formula & symmetry & system & theory & remark & formation energy [eV] \\
\hline
calcium aluminum fluoride (CaAlF$_{6}$) & No. 225 & V$_{\mathrm{F}}$[0], 32 atoms per supercell, pure elements as reference & r2SCAN & - & 0.08 \\
AlIn$_{5}$P$_{3}$Sb$_{3}$ & No. 8 & P$_{\mathrm{In}}$[0] (site 3 of 5), 36 atoms per supercell, pure elements as reference & optPBE-vdW & doubtful: it includes the strain energy of another functional's geometry & 1.59 \\
rubidium manganese vanadium bromide (RbMnVBr$_{6}$) & No. 149 & Vac$_{\mathrm{Br}}$[0], 27 atoms per supercell, pure elements as reference & LDA & doubtful: it includes the strain energy of another functional's geometry & 2.49 \\
niobium tungsten aluminum carbide (Nb$_{3}$WAl$_{2}$C$_{2}$) & No. 156 & W$_{\mathrm{i}}$[0], 32 atoms per supercell, pure elements as reference & r2SCAN & - & 3.31 \\
yttrium tungsten nitride (YWN$_{3}$) & No. 161 & V$_{\mathrm{Y}}$[0], 40 atoms per supercell, pure elements as reference & PBEsol & doubtful & 9.53 \\
calcium zinc germanide (CaZnGe) & No. 187 & V$_{\mathrm{Ca}}$[0] (site 1 of 2), 36 atoms per supercell, pure elements as reference & r2SCAN & - & 3.12 \\
Zr4C2SbAs & P-6m2 & neutral Zr-on-As antisite, 32-atom cell, from the pure elements & PBEsol & - & 4.02 \\
As$_{4}$Ga$_{6}$NP & No. 8 & As$_{\mathrm{Ga}}$[0] (site 4 of 6), 36 atoms per supercell, pure elements as reference & PET-MAD-S 1.6 (machine-learned potential) & - & 1.63 \\
Al$_{3}$BGa$_{2}$N$_{6}$ & No. 146 & V$_{\mathrm{B}}$[0], 48 atoms per supercell, pure elements as reference & r²SCAN+D4 & - & 7.92 \\
Pd-Au-Ag-In compound Pd$_{2}$Au$_{3}$AgIn$_{3}$ & No. 189 & V$_{\mathrm{Au}}$[0], 27 atoms per supercell, pure elements as reference & GAM & doubtful: it includes the strain energy of another functional's geometry & 0.67 \\
magnesium gold fluoride (MgAuF$_{5}$) & No. 2 & Mg$_{\mathrm{i}}$[0], 28 atoms per supercell, pure elements as reference & r²SCAN+D3(BJ) & - & -5.41 \\
titanium tin platinum selenide (TiSn$_{2}$PtSe$_{8}$) & No. 156 & V$_{\mathrm{Sn}}$[0] (site 2 of 2), 36 atoms per supercell, pure elements as reference & BEEF-vdW & doubtful: it includes the strain energy of another functional's geometry & 3.38 \\
Mg-Ti-Rh compound MgTi$_{2}$Rh$_{3}$ & No. 123 & Rh$_{\mathrm{Ti}}$[0], 24 atoms per supercell, pure elements as reference & r2SCAN & - & 1.51 \\
potassium sodium tin chloride (KNaSn$_{2}$Cl$_{6}$) & No. 146 & K$_{\mathrm{Sn}}$[0] (6-fold site), 30 atoms per supercell, pure elements as reference & PET-OMat-S+D3(BJ) (machine-learned potential) & - & -1.61 \\
sodium strontium copper fluoride (NaSrCuF$_{6}$) & No. 149 & Sr$_{\mathrm{i}}$[0], 27 atoms per supercell, pure elements as reference & HSE06 & doubtful: it includes the strain energy of another functional's geometry & -8.87 \\
Al$_{5}$As$_{5}$InSb & No. 8 & V$_{\mathrm{Al}}$[0] (site 4 of 5), 36 atoms per supercell, pure elements as reference & PET-OMat-S (machine-learned potential) & - & 3.06 \\
barium yttrium boride (BaYB$_{12}$) & No. 225 & V$_{\mathrm{Y}}$[0], 56 atoms per supercell, pure elements as reference & MS0 & doubtful: it includes the strain energy of another functional's geometry & 3.27 \\
Cl$_{6}$GeKV & No. 149 & K$_{\mathrm{i}}$[0], 27 atoms per supercell, pure elements as reference & SevenNet-l3i5 (machine-learned potential) & - & -2.37 \\
O$_{8}$PtS$_{2}$ & No. 12 & V$_{\mathrm{O}}$[0] (site 3 of 3), 33 atoms per supercell, pure elements as reference & rVV10 & - & 2.21 \\
Sr-Mg-Au compound SrMg$_{6}$Au$_{4}$ & No. 187 & V$_{\mathrm{Mg}}$[0] (12-fold site), 33 atoms per supercell, pure elements as reference & PBEsol & - & 1.36 \\
Sc5As4Se & I4/m & neutral Sc vacancy (next to 4 As and 2 Se), 30-atom cell, from the pure elements & r²SCAN+SOC & doubtful: it includes the strain energy of another functional's geometry & 3.69 \\
palladium silver germanide (Pd$_{12}$Ag$_{3}$Ge) & No. 123 & Ge$_{\mathrm{Pd}}$[0] (site 2 of 5), 32 atoms per supercell, pure elements as reference & PBEsol & - & -0.74 \\
In6AlP5Sb2 & P1 & neutral In vacancy (site 1 of 6), 28-atom cell, from the pure elements & HSE06 & doubtful: it includes the strain energy of another functional's geometry & 3.35 \\
Ge$_{3}$Si & No. 2 & V$_{\mathrm{Ge}}$[0] (site 3 of 6), silicon-rich, 32 atoms/cell & LDA & doubtful: it includes the strain energy of another functional's geometry & 2.41 \\